r²SCAN run on K5Na3Nb5W3O24 [P1, No. 1], (100)-oriented surface finished: surface energy σ = 1.03 J/m^2